First-principles data

r2SCAN+rVV10 gives monoclinic C3H5ClN2O (P21/c) a second-order elastic constant C11 of 20.5 GPa, a second-order elastic constant C12 of 12.1 GPa, a second-order elastic constant C13 of 17.8 GPa, a second-order elastic constant C22 of 24.6 GPa, a second-order elastic constant C23 of 15.5 GPa and a second-order elastic constant C33 of 30.1 GPa.